First-principles data

- tetragonal HfO2:Si (P42/nmc, Si at 12.5% of cations), relaxed lattice parameters and positions (zero stress), one Hf28Si4O64 SQS, no configurational averaging: r²SCAN+rVV10 (remark: the tetragonal cell is distorted, and is tetragonal only on average) volume per cation 32.79 Å3
- (Ca, Ge)-codoped w-GaN with Ca on 25% and Ge on 25% of cation sites, relaxed lattice parameters and positions (zero stress), one Ga24Ca12Ge12N48 SQS, no configurational averaging: r²SCAN+rVV10 volume per cation 25.22 Å3, ratio of lattice constants c/a 1.588, average internal cell parameter u, in units of c 0.3834
- vacancy-compensated Ca-doped Pca2₁ Hf0.5Zr0.5O2, Ca on 3.12% of cation sites and vacancies on 1.56% of O sites, (111) film, biaxial strain ε = 0%, one Zr16Hf15CaO63 quasirandom cell, lowest-lying unconstrained +P to −P path found, 32 f.u.: r²SCAN+rVV10 transition-state cell volume normalised by the number of cation sites 33.55 Å3, computed electronic band gap (at the transition state) 4.4 eV
- polar orthorhombic (Pca21) ZrO2 with Sn on 3.12% of the cation sites, stress-free, one quasi-random Zr31SnO64 cell: r²SCAN+rVV10 volume per cation 33.89 Å3, avg. polar displacement of anions vs. ideal fluorite lattice sites 0.284 angstrom
- wurtzite GaN doped with 50% Sc on the cation sites, with the dopants aligned in continuous columns along the c axis, Ga24Sc24N48 supercell, cell shape and volume relaxed to zero stress: r²SCAN+rVV10 volume per cation 25.33 Å3, ratio of lattice constants c/a 1.519, average internal cell parameter u, in units of c 0.3967
- wurtzite AlN doped with 16.7% Sb on the cation sites, relaxed lattice parameters and positions (zero stress), one Al40Sb8N48 SQS, no configurational averaging: r²SCAN+rVV10 volume per cation 22.56 Å3, ratio of lattice constants c/a 1.610, average internal cell parameter u, in units of c 0.3762
- Ga,Ta co-doped antipolar orthorhombic Pbca Hf0.5Zr0.5O2 with 6.25% Ga and 6.25% Ta on the cation sites, relaxed lattice parameters and positions (zero stress), one Hf14Zr14Ga2Ta2O64 SQS, no configurational averaging: r²SCAN+rVV10 volume per cation 32.79 Å3
- antipolar orthorhombic (Pbca) ZrO2 where Ge occupies 6.25% of the cation sites and uncompensated vacancies occupy 1.56% of the O sites, relaxed lattice parameters and positions (zero stress), one Zr30Ge2O63 SQS, no configurational averaging: r²SCAN+rVV10 volume per cation 33.56 Å3
- wurtzite AlN doped with 8.33% Sc on the cation sites, (0001) film, εxx = εyy = -3%, single SQS cell (Al44Sc4N48): r²SCAN+rVV10 volume per cation 20.46 Å3, ratio of lattice constants c/a 1.669, average internal cell parameter u, in units of c 0.3746, average biaxial film stress σf (compressive negative) -14.8 GPa
- wurtzite GaN with Sc on 20.8% of the cation sites, stress-free, one quasi-random Ga38Sc10N48 cell, lowest unconstrained path found for polarization reversal in 48 formula units: r²SCAN+rVV10 transition-state cell volume normalised by the number of cation sites 24.30 Å3, c/a at the transition state 1.615, computed electronic band gap (at the transition state) 2.5 eV
- vacancy-compensated Y-doped Pca2₁ ZrO2, Y on 6.25% of cation sites and vacancies on 1.56% of O sites, -2% biaxially strained (111) film, disorder represented by a single Zr30Y2O63 SQS, concerted polarization flip via Pbcm as the oxygens pass between cations from one side of their plane to the other: r²SCAN+rVV10 transition-state cell volume normalised by the number of cation sites 32.90 Å3, computed electronic band gap (at the transition state) 3.6 eV
- vacancy-compensated Ca-doped Pca2₁ HfO2, Ca on 3.12% of cation sites and vacancies on 1.56% of O sites, (111) film, -3% biaxial strain, Hf31CaO63 SQS cell, homogeneous polarization switching with polar and spacer layers interchanged: r²SCAN+rVV10 transition-state cell volume normalised by the number of cation sites 32.94 Å3, computed electronic band gap (at the transition state) 4.3 eV